Calculated properties

[PBE+D3(BJ)] monoclinic BiSbSe₂Te [No. 10], 2D form, 2 layers: nearest-neighbor distance averaged over all atoms = 2.885 Å, thickness between the outermost atoms = 16.91 Å, mean layer spacing = 9.648 Å
[r2SCAN] AlGa2PAs2 [P1] (remark: doubtful: it includes the strain energy of another functional's geometry): energy of mixing ΔE_mix (reference states: Ga₃PAs₂ and Al₃PAs₂, both in space group P3m1) = 2.551 meV atom⁻¹
[r2SCAN] rhombohedral ordered Sn₀.₈Ge₀.₂S₀.₆Te₀.₄ (010) [No. 160], 8.3 Å film: E_vac − E_CBM = 3.73 eV
[PBEsol] orthorhombic CdMg₃CaO₅ [No. 44]: calculated band gap = 2.31 eV
[PBEsol] Ruddlesden-Popper barium orthostannate (001), 19.9 Å film: valence band maximum below the vacuum level = 3.80 eV
[PBE] orthorhombic molybdenum nickel boride (010), 4.5 Å film: density of states N(E) averaged over approximately EF ± 0.2 eV = 0.313 states/eV per atom
[PBE] InAlN2 [P3m1], (11-20) surface, 6.6 Å film: E_vac − E_CBM = 4.05 eV
[PBEsol] triclinic SnSi₂Ge₃ [No. 1], point defect In(Sn) (site 2 of 2), 1 in 4: lattice parameter a = 3.996 Å, b lattice parameter = 7.091 Å, c = 10.76 Å, avg. dopant–NN distance (4 neighbors) = 2.558 Å, ΔV/V (per-atom volumes) = -0.455 %
[PBEsol] FeNiTlS2 [I-4m2], (100) surface, 3.7 Å film (remark: not the ground state): net spin moment = 0.48 μ_B/atom
[PBEsol+D3] BaSrCl4 [P4/mmm], (101) surface, 16.3 Å film: specific surface energy = 0.33 J/m2
[r2SCAN] In2AlAs2Sb [Imm2], (100) surface, 8.5 Å film: nearest-neighbor distance averaged over all atoms = 2.576 Å, slab thickness d between the centres of the outermost atoms = 7.072 Å, shortest interatomic distance = 2.429 Å
[r2SCAN] gold (001), 10.3 Å film: specific surface energy = 1.04 J/m2; vs lab value: Au (Fm-3m): mean surface energy = 1.41 J/m² (near melting point)
[PBEsol] orthorhombic W₂VTa₃N₆ [No. 25], point defect O(N) (next to 4 Ta and 2 W), 8.33% O: density of states N(E) averaged over approximately EF ± 0.4 eV = 0.399 states/eV per atom
[PET-OMat-S+D3(BJ) (machine-learned potential)] monoclinic VTaO₅ [No. 11], 2D form, 1 layer: cleavage energy Ecl = 0.47 J/m2
[r²SCAN+rVV10] VSe2 [P-3m1], sheet, 1 layer: density of states N(E) averaged over approximately EF ± 0.2 eV = 0.816 states/eV per atom
[MACE-MPA-0 (machine-learned potential)] tetragonal Al₂CoRu [No. 123], point defect Ru(Co)⁰, 32-atom cell, from the pure elements: E_f = -0.11 eV
[r2SCAN] tetragonal barium calcium tungstate [No. 87], point defect V(O)⁰ (6-fold site), 30-atom cell (remark: doubtful): total spin moment per cell = 0.028 Bohr magnetons
[revPBE] TiPtSi2 [Pmn21], (100) surface, 8.1 Å film: density of states N(E) averaged over approximately EF ± 0.2 eV = 0.466 states/eV per atom
[HSE06@PBE] MgHgTe2 [R3m], (11-20) surface, 6.9 Å film: calculated direct band gap = 1.974 eV
[PBE+rVV10L] hexagonal CoTiSi [No. 189]: density of states N(E) averaged over approximately EF ± 0.4 eV = 0.736 states/eV per atom
[WC] In3GaN4 [Cm], (010) surface, 8.6 Å film: valence band maximum below the vacuum level = 5.44 eV
[PBEsol] tetragonal FeCrNb₂ (110) [No. 123], 8.6 Å film: density of states N(E) averaged over approximately EF ± 0.2 eV = 0.912 states/eV per atom, spin polarization near EF = -20.16 %, largest local magnetic moment (spin contribution) = 1.227 Bohr magnetons
[PBEsol] orthorhombic zirconium dioxide (001) [No. 62], 9.7 Å film: E_vac − E_CBM = 2.25 eV; vs lab value: ZrO2 (phase not stated): electron affinity = 2.07 eV
[rev-vdW-DF2] hexagonal germanium carbide [No. 194], 2D form, 1 layer: valence band maximum below the vacuum level = 5.00 eV
[PET-OMat-S (machine-learned potential)] Zn2STe [P3m1], (11-20) surface, 8.1 Å film: specific surface energy = 0.12 J/m2
[LDA] Zr2Ir [I4/mcm], Cu substituting for Ir, 1 in 8: density of states N(E) averaged over approximately EF ± 0.4 eV = 1.156 states/eV per atom
[SevenNet-0 (machine-learned potential)] rhombohedral In₂NAs (11-20) [No. 160], 3.9 Å film: specific surface energy = 0.27 J/m2
[PBEsol] tetragonal sodium zinc antimonide [No. 129]: formation energy per atom = -0.28 eV atom⁻¹
[PBE] orthorhombic Ga₃PAsSb (100) [No. 44], 8.2 Å film: E_vac − E_CBM = 4.02 eV
[PBE] cadmium telluride (110), 11.7 Å film: E_vac − E_CBM = 4.02 eV; vs lab value: CdTe (F-43m): electron affinity = 4.5 eV (300 K)
[PET-OMAD-S+D3(BJ) (machine-learned potential)] SiS2 [P21/c], sheet, 3 layers: cleavage energy Ecl = 0.38 J/m2
[PBEsol] rhombohedral SnAlLi₅Ag [No. 160]: density of states N(E) averaged over approximately EF ± 0.4 eV = 0.326 states/eV per atom